DFT results

Sr$_{2}$CrO$_{2}$Cl$_{2}$ [I4/mmm], fixed Sr$_{2}$CoO$_{2}$Cl$_{2}$ cell by r²SCAN-L → net spin moment 0.57 μB/atom
Ti3AlC [Pm-3m], +2.4% biaxial strain in the (001) plane, other dimensions held by HSE03 → DOS near E$_{F}$ (about ±0.2 eV) 0.531 states/eV per atom, E(ε) − E(0) 20.77 meV atom⁻¹, mean in-plane stress σ$_{∥}$ (positive = tensile) 9.028 GPa
Sr4Br7Cl [Pm] by HSE06 → calculated bandgap energy 5.68 eV
La$_{3}$InCu$_{4}$O$_{8}$ [R$\bar{3}$m] by HSE06 (remark: doubtful: it includes the strain energy of another functional's geometry) → energy relative to the composition-weighted average of LaCuO$_{2}$ and InCuO$_{2}$ in their R$\bar{3}$m forms 50.91 meV atom⁻¹
HfZrSnS6 [R3] by vdW-DF2 → mean atomic volume 25.2 Å³ per atom
MgMo$_{2}$S$_{4}$ [Fd$\bar{3}$m] by r2SCAN → DOS near E$_{F}$ (about ±0.4 eV) 0.842 states/eV per atom
In$_{3}$Al$_{3}$Sb$_{2}$As$_{4}$ [P3m1], biaxially strained by -3% in the (11$\bar{2}$0) plane by PBEsol (remark: doubtful: the gap is so narrow that the bands may be crossed or inverted) → calculated bandgap energy 0.14 eV
GaAl3N2Sb2 [P3m1] by PET-OMat-S (machine-learned potential) → mean atomic volume 18.3 Å³ per atom
Rh2CuSi2 [P4/mbm] by SevenNet-0 (machine-learned potential) (remark: without LO-TO splitting) → highest-frequency Γ mode without LO–TO splitting 394 cm⁻¹
Na$_{2}$TlInBr$_{4}$ [P2/m] by PBEsol (remark: doubtful) → average electron effective mass 0.54 mₑ
Ta2NbVS8 [Pmm2] by HSE06+D3(BJ) → mean atomic volume 18.1 Å³ per atom
molybdenum disulphide [R$\bar{3}$m] by vdW-DF-cx → DOS near E$_{F}$ (about ±0.4 eV) 0.485 states/eV per atom
magnesium bromide [I$\bar{4}$2d], fixed MgCl$_{2}$ cell by PBEsol → average nearest-neighbor distance ⟨d$_{NN}$⟩ 2.497 Å, average distance from the Br site to its 2 nearest neighbors 2.497 Å
BaSnPbO3 [Cc] by PBEsol → directionally averaged hole effective mass (harmonic mean) 0.705 mₑ, shear modulus (VRH average) 17.81 GPa, Young's modulus E in the Hill approximation 45.43 GPa, Γ-point frequency of the computational cell's topmost phonon branch 559.1 cm⁻¹, energy relative to the composition-weighted average of BaSn$_{2}$O$_{3}$ and BaPb$_{2}$O$_{3}$ in their C2/c forms -9.394 meV atom⁻¹, Poisson's ratio (Voigt–Reuss–Hill average) 0.275
Zn$_{3}$Ga$_{3}$Te$_{2}$SeI$_{3}$ [P31m] by rVV10 → heat of formation -0.51 eV/atom
AgCu3Ga2 [P3m1] by PET-OMat-S (machine-learned potential) → second-order elastic constant C$_{44}$ 21.17 GPa, Poisson's ratio (Voigt–Reuss–Hill average) 0.399, longitudinal wave speed c$_{L}$ in a polycrystal 3.878 km/s, transverse sound velocity v$_{t}$ of the polycrystalline aggregate 1.593 km/s, elastic Debye temperature θ$_{D}$ 220.1 K
Al$_{2}$NP [Pmc2$_{1}$] by r²SCAN+D3(BJ) → mean atomic volume 14.5 Å³ per atom
Ba$_{3}$SrNb$_{2}$O$_{9}$ [P$\bar{3}$m1], (10$\bar{1}$0)-plane biaxial strain: -4.5%, cell clamped out of plane by r2SCAN → calculated minimum direct energy gap 3.595 eV
ScInAl$_{2}$N$_{4}$ [P$\bar{4}$m2], biaxially strained by -1.2% in the (100) plane by rSCAN → E(ε) − E(0) 4.101 meV atom⁻¹, mean in-plane stress σ$_{∥}$ (positive = tensile) -4.266 GPa
RbScGeBr$_{3}$Cl$_{3}$ [P1] by PBEsol → transverse sound velocity v$_{t}$ of the polycrystalline aggregate 1.231 km/s, elastic Debye temperature θ$_{D}$ 128.6 K
Cs2CaMgF6 [Fm-3m] by r2SCAN → lowest optical-branch frequency at the BZ center (negative for an imaginary mode) 87.29 cm⁻¹, mean electronic dielectric constant ε$_{∞}$ 2.334, long-wavelength index of refraction (isotropic average) 1.528, birefringence Δn (n$_{e}$ − n$_{o}$) 0.000
Ga4SeS3 [Cm] by rVV10 → bulk modulus 34 GPa
CsNa2BiBr6 [R3] by r2SCAN → static relative permittivity 8.3
Ba$_{4}$CaSe$_{5}$ [R$\bar{3}$m], fixed Ba$_{4}$CaTe$_{5}$ cell by TASK → calculated bandgap energy 3.75 eV